First-principles data

compound, symmetry, system, theory, result
Be3CdSe8Zn4, "P1, #1", carriers: holes, HSE, hole mass m_h along the lowest-mass direction with the HSE06 hybrid functional 0.30 m₀; HSE06 hole effective mass along the heaviest direction 1.36 m₀; assured hole DOS mass m_dh calculated with the HSE06 hybrid functional 0.60 m₀; valence band complexity factor N_v*K* from HSE06 1.1; assured hole complexity factor calculated with the HSE06 hybrid functional 1.1; smallest HSE06-calculated vertical energy distance from the hole band to the next band near the VB edge 0.11 eV
BeTe2Zn, "Pna2_1, #33", carriers: holes, HSE, hole mass m_h along the lowest-mass direction with the HSE06 hybrid functional 0.33 m₀; HSE06 hole effective mass along the heaviest direction 0.90 m₀; assured hole DOS mass m_dh calculated with the HSE06 hybrid functional 0.41 m₀; valence band complexity factor N_v*K* from HSE06 0.9; assured hole complexity factor calculated with the HSE06 hybrid functional 0.9; smallest HSE06-calculated vertical energy distance from the hole band to the next band near the VB edge 0.08 eV
AgGaSi3H2Cl3, P-1, carriers: holes, HSE, hole mass m_h along the lowest-mass direction with the HSE06 hybrid functional 0.31 m₀; assured hole DOS mass m_dh calculated with the HSE06 hybrid functional 1.32 m₀; valence band complexity factor N_v*K* from HSE06 3.8; assured hole complexity factor calculated with the HSE06 hybrid functional 3.8; smallest HSE06-calculated vertical energy distance from the hole band to the next band near the VB edge 0.04 eV
mercury(II) molybdate (HgMoO4), "C2/c, #15", carriers: holes, HSE, hole mass m_h along the lowest-mass direction with the HSE06 hybrid functional 0.87 m₀; HSE06 hole effective mass along the heaviest direction 2.64 m₀; assured hole DOS mass m_dh calculated with the HSE06 hybrid functional 2.61 m₀; valence band complexity factor N_v*K* from HSE06 2.1; assured hole complexity factor calculated with the HSE06 hybrid functional 2.1; smallest HSE06-calculated vertical energy distance from the hole band to the next band near the VB edge 0.00 eV
K7LiO12Pb8, "P1, #1", carriers: holes, HSE, hole mass m_h along the lowest-mass direction with the HSE06 hybrid functional 0.33 m₀; HSE06 hole effective mass along the heaviest direction 0.37 m₀; assured hole DOS mass m_dh calculated with the HSE06 hybrid functional 0.34 m₀; valence band complexity factor N_v*K* from HSE06 0.9; assured hole complexity factor calculated with the HSE06 hybrid functional 0.9; smallest HSE06-calculated vertical energy distance from the hole band to the next band near the VB edge 0.74 eV
LiLu2CuSe4, Pm, carriers: holes, HSE, hole mass m_h along the lowest-mass direction with the HSE06 hybrid functional 0.43 m₀; HSE06 hole effective mass along the heaviest direction 0.96 m₀; assured hole DOS mass m_dh calculated with the HSE06 hybrid functional 0.55 m₀; valence band complexity factor N_v*K* from HSE06 0.9; assured hole complexity factor calculated with the HSE06 hybrid functional 0.9; smallest HSE06-calculated vertical energy distance from the hole band to the next band near the VB edge 0.05 eV
arsenic triselenide (As2Se3), "P2_1/c, #14", carriers: holes, HSE, hole mass m_h along the lowest-mass direction with the HSE06 hybrid functional 0.27 m₀; HSE06 hole effective mass along the heaviest direction 1.72 m₀; assured hole DOS mass m_dh calculated with the HSE06 hybrid functional 1.49 m₀; valence band complexity factor N_v*K* from HSE06 4.2; assured hole complexity factor calculated with the HSE06 hybrid functional 4.2; smallest HSE06-calculated vertical energy distance from the hole band to the next band near the VB edge 0.26 eV
Mg9Sb2AsN3, Cmmm, carriers: holes, HSE, hole mass m_h along the lowest-mass direction with the HSE06 hybrid functional 0.22 m₀; HSE06 hole effective mass along the heaviest direction 0.61 m₀; assured hole DOS mass m_dh calculated with the HSE06 hybrid functional 0.41 m₀; valence band complexity factor N_v*K* from HSE06 1.2; assured hole complexity factor calculated with the HSE06 hybrid functional 1.2; smallest HSE06-calculated vertical energy distance from the hole band to the next band near the VB edge 0.03 eV
AgCuMgSiTe4, Pc, carriers: holes, HSE, hole mass m_h along the lowest-mass direction with the HSE06 hybrid functional 0.33 m₀; HSE06 hole effective mass along the heaviest direction 0.99 m₀; assured hole DOS mass m_dh calculated with the HSE06 hybrid functional 0.50 m₀; valence band complexity factor N_v*K* from HSE06 0.9; assured hole complexity factor calculated with the HSE06 hybrid functional 0.9; smallest HSE06-calculated vertical energy distance from the hole band to the next band near the VB edge 0.04 eV
AgBr2ClGaH2Si3, "P-1, #2", carriers: holes, HSE, hole mass m_h along the lowest-mass direction with the HSE06 hybrid functional 0.22 m₀; assured hole DOS mass m_dh calculated with the HSE06 hybrid functional 1.15 m₀; valence band complexity factor N_v*K* from HSE06 3.9; assured hole complexity factor calculated with the HSE06 hybrid functional 3.9; smallest HSE06-calculated vertical energy distance from the hole band to the next band near the VB edge 0.04 eV
Mg2CdS3, Cmc21, carriers: holes, HSE, hole mass m_h along the lowest-mass direction with the HSE06 hybrid functional 1.29 m₀; HSE06 hole effective mass along the heaviest direction 2.46 m₀; assured hole DOS mass m_dh calculated with the HSE06 hybrid functional 1.93 m₀; valence band complexity factor N_v*K* from HSE06 1.1; assured hole complexity factor calculated with the HSE06 hybrid functional 1.1; smallest HSE06-calculated vertical energy distance from the hole band to the next band near the VB edge 0.01 eV
CdMgS2, "Pna2_1, #33", carriers: holes, HSE, hole mass m_h along the lowest-mass direction with the HSE06 hybrid functional 1.43 m₀; HSE06 hole effective mass along the heaviest direction 1.85 m₀; assured hole DOS mass m_dh calculated with the HSE06 hybrid functional 2.06 m₀; valence band complexity factor N_v*K* from HSE06 1.4; assured hole complexity factor calculated with the HSE06 hybrid functional 1.4; smallest HSE06-calculated vertical energy distance from the hole band to the next band near the VB edge 0.01 eV
AlInSe2, "C2/c, #15", carriers: holes, HSE, hole mass m_h along the lowest-mass direction with the HSE06 hybrid functional 0.21 m₀; HSE06 hole effective mass along the heaviest direction 0.96 m₀; assured hole DOS mass m_dh calculated with the HSE06 hybrid functional 0.52 m₀; valence band complexity factor N_v*K* from HSE06 1.4; assured hole complexity factor calculated with the HSE06 hybrid functional 1.4; smallest HSE06-calculated vertical energy distance from the hole band to the next band near the VB edge 0.56 eV
Be3MgTe6Zn2, "I-42d, #122", carriers: holes, HSE, hole mass m_h along the lowest-mass direction with the HSE06 hybrid functional 0.48 m₀; HSE06 hole effective mass along the heaviest direction 0.48 m₀; assured hole DOS mass m_dh calculated with the HSE06 hybrid functional 0.75 m₀; valence band complexity factor N_v*K* from HSE06 2.0; assured hole complexity factor calculated with the HSE06 hybrid functional 2.0; smallest HSE06-calculated vertical energy distance from the hole band to the next band near the VB edge 0.00 eV
AlMg7SbTe7, "Pmm2, #25", carriers: holes, HSE, hole mass m_h along the lowest-mass direction with the HSE06 hybrid functional 0.33 m₀; HSE06 hole effective mass along the heaviest direction 7.72 m₀; assured hole DOS mass m_dh calculated with the HSE06 hybrid functional 1.05 m₀; valence band complexity factor N_v*K* from HSE06 1.6; assured hole complexity factor calculated with the HSE06 hybrid functional 1.6; smallest HSE06-calculated vertical energy distance from the hole band to the next band near the VB edge 0.03 eV
AlAs2Ga, "Pna2_1, #33", carriers: holes, HSE, hole mass m_h along the lowest-mass direction with the HSE06 hybrid functional 0.39 m₀; HSE06 hole effective mass along the heaviest direction 0.99 m₀; assured hole DOS mass m_dh calculated with the HSE06 hybrid functional 0.44 m₀; valence band complexity factor N_v*K* from HSE06 0.8; assured hole complexity factor calculated with the HSE06 hybrid functional 0.8; smallest HSE06-calculated vertical energy distance from the hole band to the next band near the VB edge 0.08 eV